{"compound": "HfO2", "space_group": "Pca21", "system": "Sr on Hf's site next to Ta on Hf's site, charge 0, spin 1/2, about C1 symmetry", "method": "DD-PBE0 on HSE06 geometries", "remark": "this charge is never the stable one; the electron may be partly the host's own", "total hafnium spin population [electrons]": -0.02, "total oxygen spin population [electrons]": 1.00, "total strontium spin population [electrons]": 0.02, "total tantalum spin population [electrons]": 0.00}